Calculated properties

dried amorphous SiO2, with strained, exposed Si and 1.4 free OH per nm², N atom (bonded to 2 H and N, and to Si of the surface) of intact adsorbed N2H4, coverage 0.69 per nm² by PBEsol ΔSCF on r²SCAN+rVV10 geometries (remark: not checked against measurements; one small patch, and a learned potential made the glass; the surface is metastable, as it has a lower form) → N 1s core-level shift (CLS) from the line of N with bonds to 2 H and to N in gas-phase N₂H₄ 2.41 eV